* the reaction Co(tmeda)Cl2* → Co(tmeda)Cl* + Cl* on Si-terminated CoSi2(111), tmeda: tetramethylethylenediamine: optB88-vdW//rev-vdW-DF2 (remark: the same calculation in rev-vdW-DF2 missed its lab check) transition-state energy relative to the adsorbed reactant 0.10 eV, transition-state energy relative to the gas-phase reactant -2.25 eV
* the reaction AlH2F* → AlH2* + F* on Al/Ru-terminated RuAl(110): optB88-vdW//rev-vdW-DF2 (remark: the same calculation in rev-vdW-DF2 missed its lab check; the top lies below the separated reactants or products) transition-state energy relative to the adsorbed reactant 1.39 eV, transition-state energy relative to the gas-phase reactant -2.21 eV
* surface reaction SiH$_{3}$N(CH$_{3}$)$_{2}$* → SiH$_{2}$N(CH$_{3}$)$_{2}$* + H* on NiSi (111), Ni/Si-terminated, carrying 1.9 Cp per nm² beforehand, slab cell with a surface area of 1.54 nm²: rev-vdW-DF2 (remark: this method missed its lab check on clean surfaces' barriers; an adsorbed state may be short-lived; the saddle has no imaginary mode on a rigid slab; the saddle is mainly another motion than the bond's breaking) transition-state energy relative to the adsorbed reactant 0.11 eV
* N$_{2}$O* → NO* + N* on acac-precovered Ru(0001) (2.5 acac/nm²), 1.59 nm² cell, acac: acetylacetonate: rev-vdW-DF2 (remark: this method missed its lab check on clean surfaces' barriers) transition-state energy relative to the adsorbed reactant 0.16 eV, reverse activation barrier from the separately adsorbed products 2.01 eV, transition-state energy relative to the gas-phase reactant -1.20 eV